Within DFT (PBEsol), a thin (100)-oriented layer of CoF4Mn (thickness ≈ 10 Å, indexed as {110} in the underlying tetragonal cell, Br substituted for the outermost F) is found to have a total magnetic moment per atom of 1.3 Bohr magnetons per atom. Within MACE-MPA-0 (machine-learned potential), orthorhombic B2CoNi in Pmn2_1 (remark: without LO-TO splitting) is found to have a highest Γ-point phonon frequency of 678 cm^-1. The (001) surface of MnS2 in Pa-3 (8.3 Å film) was studied in DFT (PBE), where its mean nearest-neighbour distance equals 2.252 Å, its vertical distance between the film's topmost and bottommost nuclei equals 7.200 Å and its shortest interatomic distance equals 2.220 Å. A neutral O vacancy (next to 4 Mg and 2 Zn) in Mg3ZnO4 in Pm-3m (32-atom cell) was studied in DFT (r2SCAN), where its average nearest-neighbor outward relaxation at the defect site equals -0.040 Å and its displacement d_max of the most displaced host atom equals 0.268 Å.